| Crystal | Space group | System | Theory | Remark | Result |
|---|---|---|---|---|---|
| Ti4 adsorbed on single-layer 1T-HfS2 | - | energetically best mounded or standing shape | r2SCAN+rVV10 | - | minimum Ti–Ti distance within the cluster 2.56 Å; minimum distance to surface S atoms 2.32 Å; total Bader charge of the cluster 3.01 e; net Hirshfeld spin moment of the cluster 1.5 Bohr magnetons; E_adh, frozen free-cluster reference (positive = bound) 9.43 eV |
| a-Si3N4 slab terminated by NH2 (4.3 nm⁻²) and NH (4.3 nm⁻²) | - | reaction N-H* + Ru(EtCp)2 → N-Ru(EtCp)* + EtCpH (Ru(EtCp)2 = bis(ethylcyclopentadienyl)ruthenium), simulation cell cross-section 1.16 nm² | HSE06-D3(BJ)//r2SCAN+rVV10 | not checked against measurements; its edge-sharing tetrahedra may be unusually reactive; one patch of a glass that a learned potential made; the slab has a lower form | final-state energy with products adsorbed, relative to reactants at infinite separation 1.16 eV; reaction energy between isolated reactants and isolated products 1.69 eV; desorption energy E_des of the gas-phase product 0.54 eV |
| a-InGaZnO (In:Ga:Zn = 3:1:1) | - | O atom (bonded to 2 In, 1 Ga and 1 Zn at 1.84 to 2.32 Å), pristine structure from quench run 3 | r²SCAN | such values missed their lab check; a learned potential made the glass | ¹⁷O quadrupole coupling C_Q (eQV_zz/h) -2.75 MHz; asymmetry parameter of the nuclear quadrupole interaction 0.64 |
| W | Im-3m, cubic | self-supporting film (orientation (110), thickness 1.79 nm), 8 atomic layers thick, [001] transport direction, T = 300 K | RPBE on rescaled r2SCAN geometries | not checked against measurements | Sharvin conductance per unit width 25.3 G₀/nm; ballistic Landauer conductance per cross-sectional area G/A 1.08 ×10¹⁵ S/m²; ballistic conductance per unit area normalised by its bulk value 1.20; conductivity normalised by its bulk value at the same constant τ 1.03 |
| H-covered Si0.75Ge0.25(001)-2×1, strained to the lattice of Si (−1.0%) | - | reaction H* + H* → H2(g) (recombinative desorption) at neighbouring atoms of two dimers in one row (Ge-H and Ge-H), 2.36 nm² cell | transition-state theory on HSE06-D3(BJ)//r2SCAN+rVV10 | r2SCAN+rVV10 missed its lab check on barriers; one random arrangement of the alloy | log10(k/s⁻¹) at 400 °C 1.6; log10(k/s⁻¹) at 600 °C 4.6; log10(k/s⁻¹) at 800 °C 6.5; log10(k/s⁻¹) at 1000 °C 7.8 |
| amorphous phase of InGaZnO4 (270 K/ps quench) | - | O atom (bonded to 1 In and 3 Zn; 2.87 Å from the defect) at interstitial H (charge -1; as H on metal; nearest metals Zn at 1.6 Å, In at 1.8 Å, Ga at 2.5 Å, Zn at 3.0 Å and In at 3.2 Å) | r²SCAN | not checked against measurements; a learned potential made the glass; usually not the lowest form at this charge; without the cell's charged background, about 0.2 eV higher per unit of positive charge; with the core hole its sign may differ | O 1s binding energy shift without final-state effects, relative to the O average in the defect-free film 0.28 eV; initial-state contribution to the O 1s binding energy shift, referenced to the same atom with no defect present -0.04 eV |
| Al(iPr-amd)(C2H5)* → Al(C2H5)* + iPr-amd* on Al/Ni-terminated NiAl(110) | - | iPr-amd: N,N'-diisopropylacetamidinate | harmonic transition-state theory on rev-vdW-DF2 | this method missed its lab check on barriers | log10(k_f/s⁻¹) at 200 °C 1.4; log10(k_f/s⁻¹) at 300 °C 3.4; log10(k_f/s⁻¹) at 400 °C 4.8; log10 k_b (s⁻¹ per site, unit coverages) at 300 °C 6.0 |
| a-InGaZnO (In:Ga:Zn = 5:1:3) | - | In atom (bonded to 5 O; to 6 O without the defect; 2.49 Å from the defect) at an O vacancy holding one H (charge +1; as H on metal; the missing O was bonded to 3 In and 1 Zn; nearest metals In at 1.9 Å, In at 2.5 Å, In at 2.5 Å, Zn at 2.6 Å and In at 3.3 Å) | LAK on r2SCAN geometries | such values missed their lab check, which had only other elements; a learned potential made the glass; includes a lasting rearrangement of the glass | nuclear quadrupole interaction constant C_Q(¹¹⁵In) 225 MHz |
| bismuth cluster containing 6 atoms, supported on molybdenum(110) | - | lowest-lying isomer found, unreacted with the support | RPBE | the same calculation in r2SCAN+rVV10 missed its lab check; a larger cell may hold a lower, longer shape | detachment energy of one atom to an isolated adatom 0.08 eV |
| gas-phase reaction CuCl2 → CuCl + Cl | - | - | PBE0-D3(BJ) | - | reaction enthalpy for bond cleavage at 298 K 267.6 kJ/mol; reaction entropy at 298 K and 1 bar 121 J/(mol K) |
| N on O's site in amorphous In-Ga-Zn oxide (In:Ga:Zn = 10:1:1) | - | at an O site originally bonded to In at 2.15 Å, In at 2.15 Å, In at 2.21 Å, In at 2.21 Å, Fermi level at the conduction band minimum, against ½N2 and ½O2 | r²SCAN | a learned potential made the glass; not checked against measurements, and a related check on crystals missed; a single hole may be bound too weakly; one site in one model | E_f (q = 0) 4.86 eV |
| rutile TiO2 | P42/mnm | Ru on Ti's site | r2SCAN with HSE06 band edges | less sure for a partly filled d or f shell; the host's gap is unsure | (4+/3+) level relative to the valence band maximum 0.43 eV; (4+/3+) level's depth below the conduction band minimum 2.95 eV; (+/0) level relative to the valence band maximum 1.74 eV; donor ionization energy (+/0) 1.63 eV; acceptor ionization energy (0/-) 2.15 eV; (0/-) level's depth below the conduction band minimum 1.23 eV |